{"compound": "reaction Ir(acac)3* → Ir(acac)2* + acac* on Ir(111) precovered with 3.7 NH per nm²", "system": "1.61 nm² cell, acac: acetylacetonate", "method": "r2SCAN+rVV10//rev-vdW-DF2", "remark": "the same calculation in rev-vdW-DF2 missed its lab check on clean surfaces' barriers; the search may have missed a lower arrangement of the layer", "forward barrier Ea,fwd, referenced to the adsorbed reactant [eV]": 1.04, "energy of the activated complex relative to the reactant in the gas phase [eV]": -0.43}
{"compound": "the reaction CH3C(CH)CH3* → CH3C(C)CH3* + H* on Al/Co-terminated CoAl(110)", "method": "r2SCAN+rVV10//rev-vdW-DF2", "remark": "the same calculation in rev-vdW-DF2 missed its lab check; the slab's lower magnetic state isn't used", "forward barrier Ea,fwd, referenced to the adsorbed reactant [eV]": 0.06}